- MgMn4Ge3 (space group P-31m): r²SCAN (remark: the magnetic order is undecided) net magnetic moment μ 1.77 μB per atom
- Cu2Pd3Te4 (space group Fd-3m): r2SCAN+rVV10 net magnetic moment μ 0.00 μB per atom
- Ti3OsIr (space group P4/mmm), no spin: r²SCAN volume per atom 15.0 Å³/atom
- Zr4V3CrAs4 (space group P21/m): r²SCAN K0 139 GPa
- Mn4CoSiB2 (space group C2/m): r²SCAN heat of formation -0.33 eV per atom
- W2O5 (space group Pmma): r2SCAN+U volume per atom 13.4 Å³/atom
- Ba2TiSiP4 (space group C2/c): r²SCAN volume per atom 26.2 Å³/atom
- NbCuAu3As3 (space group C2/m): r2SCAN+rVV10 crystallographic density Dx 11.71 g/cc, total density of states (TDOS) at EF 0.25 per eV per atom
- CaPt3P2F2 (space group P63/mmc): r²SCAN volume per atom 19.3 Å³/atom
- SrTiNb2N5 (space group P21/c): r²SCAN crystallographic density Dx 5.46 g/cc, decomposition energy ΔEd (compound minus competing phases) -21 meV per atom, cohesive energy 6.19 eV per atom, total density of states (TDOS) at EF 0.29 per eV per atom
- CrNiSi (space group Pnma): r²SCAN maximum local magnetic moment 2.96 Bohr magnetons, μ_0M_s 0.00 T, Fermi-level spin polarization magnitude 0.00 %, magnetic energy difference ΔE = E_other − EFM (lowest-energy other order) -102 meV per magnetic atom
- La2ScN3 (space group C2/m): r²SCAN heat of formation -1.67 eV per atom
- Ni3In (space group P63/mmc), double counting: fixed, bands: r2scan, kelvin: 600: r2SCAN+DMFT at 600 K with a fixed double counting minimum of the magnetic-ion character at the VBM and at the CBM (DMFT, 0 if gapless or if the gap is set by a wide band) 0.00 %
- Mg3Fe9O16 (space group P2): r2SCAN+U heat of formation -2.00 eV per atom
- Ba7H12 (space group P-6): r²SCAN heat of formation -0.55 eV per atom
- V3Mn4Ga (space group P4/mmm), double counting: fixed, kelvin: 600: PBEsol+DMFT at 600 K with a fixed double counting minimum of the magnetic-ion character at the VBM and at the CBM (DMFT, 0 if gapless or if the gap is set by a wide band) 0.00 %